First-principles data

When Sn–O bond breaking mediated by two HF in the SnO2 model compound Sn(OH)3-OSn(OH)3 in water (3 further explicit waters, etchant at 1 mol/L, its parts already together, a path on which the metal first binds the new group) is calculated with r2SCAN-D4/SMD//B3LYP-D4 (remark: this method missed its lab check; includes the metal's uptake of water; the metal may hold too few waters; forms with a further bridge, which can be much lower, were left out), the ΔG(separated reactants → product complex) at 25 °C is -145.9 kJ mol⁻¹.
When aqueous-phase Si–O bond scission by H2O, assisted by H3PO4, in the Si(OH)3–OB(OH)2 cluster model of borosilicate glass (3 further explicit waters, etchant at 1 mol/L, associative path) is calculated with ωB97M-V/C-PCM//B3LYP-D4 (remark: this method missed its lab check), the ΔG(separated reactants → product complex) at 25 °C is 17.3 kJ mol⁻¹.
We ran LC-ωPBE-D3(BJ)/SMD//B3LYP-D4 on Si–O bond cleavage in SiF3-OPO(OH)2 (a cluster model of phosphosilicate glass) by HF in aqueous solution (3 further explicit waters, etchant at 1 mol/L, associative path) (remark: this method missed its lab check) and found that its ΔG(separated reactants → product complex) at 25 °C is -44.8 kJ mol⁻¹.
We ran PBE0-D3(BJ)/SMD//B3LYP-D4 on the breaking of the Ga-O bond by H3PO4(aq) in gallium silicate modeled as the cluster Ga(OH)2(H2O)-OSi(OH)3 (3 further explicit waters, etchant at 1 mol/L, a path on which the metal first binds the new group) (remark: this method missed its lab check; includes the metal's uptake of water; the metal may hold too few waters; forms with a further bridge, which can be much lower, were left out) and found that its ΔG(separated reactants → product complex) at 25 °C is -21.3 kJ mol⁻¹.
When NH2O⁻-induced Si–Si bond breaking in water at a SiF-Si vertex of the H-passivated Si10 cage mimicking Si(111) (3 further explicit waters, etchant at 1 mol/L, associative path) is calculated with ωB97M-V/SMD//B3LYP-D4 (remark: this method missed its lab check), the ΔG(separated reactants → product complex) at 25 °C is -120.0 kJ mol⁻¹.
When the aqueous cleavage of the Ge-Ge bond of Ge(OGeH3)3-GeH3 (a cluster model of germanium under its native oxide) by HF (3 further explicit waters, etchant at 1 mol/L, associative path) is calculated with LC-ωPBE-D3(BJ)/SMD//B3LYP-D4 (remark: this method missed its lab check), the ΔG(separated reactants → product complex) at 25 °C is 15.1 kJ mol⁻¹.
When H3PO4-mediated Si–N bond cleavage in the SiF3-N(SiH3)2 cluster model of SiN_x in water (6 further explicit waters, etchant at 1 mol/L, associative path) is calculated with r2SCAN-D4/SMD//B3LYP-D4 (remark: this method missed its lab check), the ΔG(separated reactants → product complex) at 25 °C is -17.4 kJ mol⁻¹.
When the aqueous cleavage of the Si-Si bond of SiH3-SiH3 (a cluster model of silicon) by F⁻ (2 further explicit waters, etchant at 1 mol/L, associative path) is calculated with r2SCAN-D4/SMD//B3LYP-D4 (remark: this method missed its lab check), the ΔG(separated reactants → product complex) at 25 °C is -39.3 kJ mol⁻¹.
When the H3PO4-promoted aqueous-phase hydrolysis of the Si-O linkage in the SiF3-OSiH3 cluster representing SiO2 (3 further explicit waters, etchant at 1 mol/L, associative path) is calculated with ωB97M-V/SMD//B3LYP-D4 (remark: this method missed its lab check), the ΔG(separated reactants → product complex) at 25 °C is 27.2 kJ mol⁻¹.
We ran PBE0-D3(BJ)/SMD//B3LYP-D4 on aqueous Si–N bond cleavage in Si(OH)3-NHSi(OH)3 (Si3N4 cluster model) by H2O with the assistance of NH3 (3 further explicit waters, etchant at 1 mol/L, associative path) (remark: this method missed its lab check) and found that its ΔG(separated reactants → product complex) at 25 °C is -25.0 kJ mol⁻¹.
We ran ωB97M-V/SMD//B3LYP-D4 on neutral aqueous hydrolysis of SiF3–OSiH3 (a cluster mimicking SiO2) at the Si–O bond (no further explicit waters, etchant at 1 mol/L, associative path) (remark: this method missed its lab check) and found that its ΔG(separated reactants → product complex) at 25 °C is 21.3 kJ mol⁻¹.
When Si–O scission (cluster: Si(CH3)(OH)2-OH, model for: low-k SiCOH, etchant: aq. HF with H3O⁺) (3 further explicit waters, etchant at 1 mol/L, its parts already together, associative path) is calculated with ωB97M-V/C-PCM//B3LYP-D4 (remark: this method missed its lab check), the ΔG(separated reactants → product complex) at 25 °C is -17.3 kJ mol⁻¹.
When neutral aqueous hydrolysis of SiF3–SnH3 (a cluster mimicking SiGeSn) at the Si–Sn bond (3 further explicit waters, in pure water, associative path) is calculated with DLPNO-CCSD(T)/CBS//B3LYP-D4 plus ωB97M-V/SMD solvation (remark: this method missed its lab check), the ΔG(separated reactants → product complex) at 25 °C is -69.8 kJ mol⁻¹.